Computed values

fcc Cu Σ7 (111) twist boundary with B, 0.86 solute atoms per nm²
functional: DFT-PBEsol
remark: the same calculation in r2SCAN missed its lab check
segregation energy from its most stable site in bulk Cu (negative if bound) (most stable site): -0.61 eV